Simulation summary

| Compound | Case | Theory | Remark | Result |
|---|---|---|---|---|
| monoclinic ZrO2(-111), hydroxylated (4.5 bridging OH per nm²) | reaction C4H12NOSi* + H2 → C4H13NOSi + H* at a full inhibitor layer of bis(dimethylamino)dimethylsilane (bound by SiMe2(NMe2)2 + H* → SiC4H12N* + C2H7N; 2.3 per nm²), surface cell area 1.33 nm², p = 10 Pa | transition-state theory on r2SCAN+rVV10 | this method missed its lab check on layers' densities and losses; other bonds change too; with estimated vibrations | Ea for desorption of the gaseous product (Arrhenius, 250 °C) 1.18 eV; log10 of the attempt frequency for desorption of the volatile product in s⁻¹ at 250 °C 21.2; 250 °C desorption rate constant of the gaseous product, as log10(k/s⁻¹) 9.8 |
| amorphous SiO2 with 4.1 OH per 100 Å² of surface | reaction OH* + PhCOOH → C7H5O2* + H2O (PhCOOH = benzoic acid), surface cell area 1.45 nm², p = 10 Pa | transition-state theory on ωB97M-V//r2SCAN+rVV10 | not checked against measurements; one patch of a glass that a learned potential made; the slab has a lower form; with estimated vibrations | Ea for desorption of the gaseous product (Arrhenius, 250 °C) 0.53 eV; 250 °C desorption rate constant of the gaseous product, as log10(k/s⁻¹) 10.2 |
| 4H-SiC(0001), with one OH on each top Si atom | reaction Mo(CO)6 → Mo(CO)5* + CO, 0.98 nm² cell, gas at 10 Pa | transition-state theory on ωB97M-V//r2SCAN+rVV10 | not checked against measurements; on the hexagonally stacked one of this polytype's two terraces | Ea for desorption of the gaseous product (Arrhenius, 250 °C) 0.08 eV; 250 °C desorption rate constant of the gaseous product, as log10(k/s⁻¹) 13.0 |
| amorphous HfO2 with 6.7 OH per 100 Å² of surface | reaction O-H* + Hf(NEtMe)4 → O-Hf(NEtMe)3* + HNEtMe (Hf(NEtMe)4 = tetrakis(ethylmethylamido)hafnium) at a full inhibitor layer of (dimethylamino)trimethylsilane (bound by SiMe3(NMe2) + H* → SiC3H9* + C2H7N; 2.5 per nm²), surface cell area 1.19 nm², p = 10 Pa | transition-state theory on ωB97M-V//r2SCAN+rVV10 | not checked against measurements; a surface atom is drawn up, over an unknown barrier; one patch of a glass that a learned potential made; other bonds change too; with estimated vibrations | Ea for desorption of the gaseous product (Arrhenius, 250 °C) 1.07 eV; 250 °C desorption rate constant of the gaseous product, as log10(k/s⁻¹) 6.2 |
| amorphous Ta2O5 with 4.7 OH per 100 Å² of surface | reaction O-H* + HfCp2Me2 → O-Hf(C5H5)2Me* + CH4 (HfCp2Me2 = bis(cyclopentadienyl)dimethylhafnium), surface cell area 1.27 nm², p = 10 Pa | transition-state theory on r2SCAN+rVV10 | not checked against measurements; one patch of a glass that a learned potential made; the slab has a lower form | Ea for desorption of the gaseous product (Arrhenius, 250 °C) 0.13 eV; log10 of the attempt frequency for desorption of the volatile product in s⁻¹ at 250 °C 13.1; 250 °C desorption rate constant of the gaseous product, as log10(k/s⁻¹) 11.8 |
| amorphous TiO2 with 4.1 OH per 100 Å² of surface | reaction [C2H5O]* + MoO2Cl2 → Cl* + [C2H5O]MoO2Cl at a full inhibitor layer of ethanol (bound by EtOH + OH* → C2H5O* + H2O; 4.1 per nm²), less one molecule per cell,, surface cell area 1.46 nm², p = 10 Pa | transition-state theory on r2SCAN+rVV10 | not checked against measurements; in the adsorbed product the ligand only bridges to the surface; one patch of a glass that a learned potential made; with estimated vibrations | Ea for desorption of the gaseous product (Arrhenius, 400 °C) 1.47 eV; log10 of the attempt frequency for desorption of the volatile product in s⁻¹ at 400 °C 19.1; 400 °C desorption rate constant of the gaseous product, as log10(k/s⁻¹) 8.1 |
| amorphous Si3N4 with 4.3 F and 4.3 NH per nm² | reaction Ru(tmm)(CO)3 → Ru(tmm)(CO)2* + CO (Ru(tmm)(CO)3 = tricarbonyl(trimethylenemethane)ruthenium), 1.16 nm² cell, gas at 10 Pa | transition-state theory on ωB97M-V//r2SCAN+rVV10 | not checked against measurements; its edge-sharing tetrahedra may be unusually reactive; one patch of a glass that a learned potential made; the slab has a lower form; with estimated vibrations | Ea for desorption of the gaseous product (Arrhenius, 250 °C) 0.14 eV; 250 °C desorption rate constant of the gaseous product, as log10(k/s⁻¹) 11.9 |
| amorphous Al2O3 with 7.2 OH per 100 Å² of surface | reaction triazole* → triazole at a full inhibitor layer of 1,2,4-triazole (bound by triazole + OH* → C2H2N3* + H2O; 2.7 per nm²), surface cell area 1.11 nm² | transition-state theory on optB88-vdW//r2SCAN+rVV10 | r2SCAN+rVV10 missed its lab check on layers' densities and losses; one patch of a glass that a learned potential made; the slab has a lower form | Ea for desorption of the gaseous product (Arrhenius, 250 °C) 1.21 eV; 250 °C desorption rate constant of the gaseous product, as log10(k/s⁻¹) 6.2 |
| clean W(110) | reaction C4H7O* + H2 → butanal + H* at a full inhibitor layer of butanal (bound by butanal → C4H7O* + ½ H2; 4.0 per nm²), surface cell area 1.48 nm², p = 10 Pa | transition-state theory on rev-vdW-DF2//r2SCAN+rVV10 | r2SCAN+rVV10 missed its lab check on layers' densities and losses | Ea for desorption of the gaseous product (Arrhenius, 250 °C) 2.13 eV; 250 °C desorption rate constant of the gaseous product, as log10(k/s⁻¹) -1.6 |
| TiN(111), with a full layer of O in the places of the next N, and H on one O in three, carrying the product of Mo(CO)6 → Mo(CO)5* + CO | reaction Mo(CO)5* + H2 → Mo(CO)5(H2) (which leaves the surface), surface cell area 0.93 nm², p = 10 Pa | transition-state theory on optB88-vdW//r2SCAN+rVV10 | not checked against measurements; a structure isn't fully relaxed; the precursor's own reaction is doubtful | Ea for desorption of the gaseous product (Arrhenius, 250 °C) 0.60 eV; 250 °C desorption rate constant of the gaseous product, as log10(k/s⁻¹) 12.3 |
| model native oxide of Mo: a-MoO3, 4.1 OH nm⁻² | reaction O-H* + Hf(OiPr)4 → O-Hf(OiPr)3* + iPrOH (Hf(OiPr)4 = tetraisopropoxohafnium), surface cell area 1.46 nm², p = 10 Pa | transition-state theory on rev-vdW-DF2//r2SCAN+rVV10 | not checked against measurements; an upper limit; one patch of a glass that a learned potential made; with estimated vibrations | Ea for desorption of the gaseous product (Arrhenius, 250 °C) 0.67 eV; 250 °C desorption rate constant of the gaseous product, as log10(k/s⁻¹) 9.4 |
| clean Mo(110) | reaction CHO2* → H* + CO2 at a full inhibitor layer of HCOOH (bound by HCOOH → CHO2* + ½ H2; 7.2 per nm²), surface cell area 1.54 nm² | transition-state theory on optB88-vdW//r2SCAN+rVV10 | r2SCAN+rVV10 missed its lab check on layers' densities and losses | Ea for desorption of the gaseous product (Arrhenius, 250 °C) 1.01 eV; 250 °C desorption rate constant of the gaseous product, as log10(k/s⁻¹) 7.3 |